Simulation summary

Calculations on one impact of a neutral 5 eV Cl atom on bare Si(100), with buckled dimers (p(2×2)) (incident along the normal, on a line that passes 1.79 Å from Si at the top and 0.84 Å from Si 1.4 Å below the top, slab at 0 K) with PBEsol on r2SCAN geometries (remark: not checked against measurements; one trajectory, not a mean) yield a lasting energy change (of the relaxed slab holding the Cl and whatever left it, at rest, over the untouched slab and the free projectile) of -3.75 eV.